Calculated properties

We ran PBEsol on InAl3N3As [P3m1] and found that its a is 3.379 Å, its lattice parameter c is 11.51 Å, its mass density is 4.561 g/cc, its mean nearest-neighbour distance is 1.998 Å, its minimum first-shell distance around In is 2.125 Å and its longest In bond length in the first coordination shell is 2.226 Å.